Simulation summary

tetragonal RuPdPt₄ in P4/mmm by r2SCAN meta-GGA => ΔHf 0.0 eV/atom
monoclinic Sc₄Hf₂Al₃N₃ in C2/c by r2SCAN meta-GGA => average net Bader charge per Sc atom 1.55 e, average net Bader charge per Hf atom 1.49 e, average net Bader charge per Al atom -1.08 e, average net Bader charge per N atom -1.99 e
antiperovskite Fe₃SnN by r2SCAN meta-GGA => average net Bader charge per Fe atom 0.51 e, average net Bader charge per Sn atom -0.02 e, average net Bader charge per N atom -1.50 e
Al2SnCl8 in C2/c by r²SCAN+rVV10 shifted to the HSE06 gap => refractive index n for 589 nm light polarised nearly normal to the b–c plane 1.82, refractive index at 7° from [001] at a wavelength of 589 nm 1.83, refractive index n along [010] at λ = 589 nm 1.84